Calculated properties

1. gaseous Si(nBu)F3⁺, doublet, cation of: butyltrifluorosilane: ωB97X-D3(BJ) Hirshfeld charge on Si 0.69 e, Hirshfeld charge on the butyl ligand 0.75 e, Hirshfeld (stockholder) charge of each F atom -0.15 e, unpaired spin population on silicon from Hirshfeld analysis 0.10, Hirshfeld spin population on the butyl ligand 0.86, Hirshfeld spin population on each F atom 0.01
2. gaseous SiCl3(O2CH), name: trichloro(formato)silane: ωB97X-D3(BJ) Hirshfeld charge on Si 0.42 e, Hirshfeld (stockholder) charge of each Cl atom -0.08 e, Hirshfeld charge on the formato ligand -0.18 e
3. gaseous SiOI, name: iodooxosilicon: ωB97X-D3(BJ) Hirshfeld charge on Si 0.41 e, Hirshfeld charge on O -0.41 e, Hirshfeld charge on I 0.01 e, unpaired spin population on silicon from Hirshfeld analysis 0.53, unpaired spin population on oxygen from Hirshfeld analysis 0.18, unpaired spin population on iodine from Hirshfeld analysis 0.28
4. gaseous SiOF, name: fluorooxosilicon: ωB97X-D3(BJ) Hirshfeld charge on Si 0.58 e, Hirshfeld charge on O -0.41 e, Hirshfeld charge on F -0.17 e, unpaired spin population on silicon from Hirshfeld analysis 0.68, unpaired spin population on oxygen from Hirshfeld analysis 0.24, unpaired spin population on fluorine from Hirshfeld analysis 0.09
5. gaseous Si(CF3)F2, name: difluoro(trifluoromethyl)silicon: ωB97X-D3(BJ) Hirshfeld charge on Si 0.47 e, Hirshfeld (stockholder) charge of the trifluoromethyl moiety -0.11 e, Hirshfeld partial charge of each terminal F ligand at the Si center -0.18 e, unpaired spin population on silicon from Hirshfeld analysis 0.73, spin population on CF₃ (Hirshfeld) 0.14, Hirshfeld atomic spin population of each lone fluorine atom on the central silicon 0.06
6. gaseous SiCl2(PH3), name: dichloro(phosphine)silicon: ωB97X-D3(BJ) Hirshfeld charge on Si 0.09 e, Hirshfeld (stockholder) charge of each Cl atom -0.20 e, net charge on coordinated phosphine from Hirshfeld population analysis 0.30 e
7. gaseous Si(OH)2(OMe)⁻, singlet, anion of: dihydroxo(methoxo)silicon: ωB97X-D3(BJ) Hirshfeld charge on Si -0.06 e, Hirshfeld charge of the least positive hydroxo (OH) ligand -0.29 e, highest net Hirshfeld charge of any hydroxido ligand -0.28 e, Hirshfeld charge of the OMe group -0.37 e
8. gaseous Si(NEtMe)(OMe)3⁺, doublet, cation of: (ethylmethylamino)trimethoxysilane: ωB97X-D3(BJ) Hirshfeld charge on Si 0.59 e, Hirshfeld charge of the ethylmethylamido group 0.57 e, Hirshfeld partial charge of each methoxide ligand -0.05 e, unpaired spin population on silicon from Hirshfeld analysis 0.03, Hirshfeld spin on the ethylmethylamide ligand 0.93, spin population on each methoxido ligand from Hirshfeld analysis 0
9. gaseous SiMe(OMe)2⁻, singlet, anion of: dimethoxo(methyl)silicon: ωB97X-D3(BJ) Hirshfeld charge on Si -0.05 e, sum of Hirshfeld atomic charges over the CH3 ligand -0.27 e, Hirshfeld partial charge of each methoxide ligand -0.34 e
10. gaseous SiBr3⁻, singlet, anion of: tribromosilyl radical: ωB97X-D3(BJ) Hirshfeld charge on Si -0.04 e, Hirshfeld (stockholder) charge of each Br atom -0.32 e
11. gaseous SiH2(iBu), name: dihydrido(isobutyl)silicon: ωB97X-D3(BJ) Hirshfeld charge on Si 0.21 e, Hirshfeld partial charge of each terminal H ligand at the Si center -0.08 e, Hirshfeld charge on the isobutyl ligand -0.05 e, unpaired spin population on silicon from Hirshfeld analysis 0.80, Hirshfeld atomic spin population of each lone hydrogen atom on the central silicon 0.05, Hirshfeld spin population on the isobutyl ligand 0.11
12. gaseous SiF2BrI, name: bromodifluoroiodosilane: ωB97X-D3(BJ) Hirshfeld charge on Si 0.42 e, Hirshfeld (stockholder) charge of each F atom -0.18 e, Hirshfeld charge on Br -0.05 e, Hirshfeld charge on I -0.01 e